First-principles data

Crystal & Space group & System & Theory & Remark & Result \\
\hline
Hf5VRu4 & P4/mmm & (101) surface, 12.6 Å film & r2SCAN & not the ground state; doubtful & N(E) within ~0.2 eV of EF 0.575 states/eV per atom \\
MgAgCu2(1 0 0) slab & I-4m2 & t_film = 5.8 Å & MGGAC & - & N(E) within ~0.2 eV of EF 0.349 states/eV per atom \\
Co3Zn(11-20) slab & R-3m & t_film = 6.3 Å & PBEsol & - & N(E) within ~0.2 eV of EF 1.033 states/eV per atom; spin polarization ratio near the Fermi energy -64.41 %; maximum atom-resolved spin moment 1.851 Bohr magnetons \\
Co3NiCu2(11-20) slab & P-6m2 & t_film = 3.7 Å & PBEsol & - & N(E) within ~0.2 eV of EF 1.076 states/eV per atom; maximum atom-resolved spin moment 1.904 Bohr magnetons \\